Calculated properties

With DFT (r2SCAN), we obtain for Si substituting for As in In6N2P3As in Cm (1 in 4) a substitution energy of 1.92 eV. Calculations on Be_Ni in Cu3Au-type Ni₃In (1 in 24) with BEEF-vdW (remark: doubtful: it includes the strain energy of another functional's geometry) yield a substitution energy of -0.02 eV.